{"compound": "zinc-blende SiGe", "system": "interstitial iron atom (Fe_i), an ordered alloy, charge +1, spin 3/2, about C3v symmetry, nucleus: Ge with 4 Si at 2.40 to 2.44 Å and 1 Fe at 2.84 Å, 2.84 Å from the atom with the most spin, mean of 3 alike", "method": "PBEsol on HSE06 geometries", "remark": "the isotropic part lacks core polarization", "⁷³Ge isotropic HF parameter a [MHz]": -3.28, "anisotropic ⁷³Ge hyperfine coupling constant b (A∥ = a + 2b) [MHz]": 0.29}
{"compound": "Ge", "system": "complex formed by an interstitial fluorine atom and a lattice vacancy (F_i–V_Ge), at the measured lattice, charge -2, spin 1/2, about C1 symmetry, nucleus: Ge with 4 Ge at 2.45 to 2.46 Å, 2.46 Å from the atom with the most spin", "method": "HSE06", "remark": "probably depends on the cell's size; sensitive to the k-mesh; the isotropic part lacks core polarization", "⁷³Ge isotropic HF parameter a [MHz]": -11.9, "anisotropic ⁷³Ge hyperfine coupling constant b (A∥ = a + 2b) [MHz]": -2.02}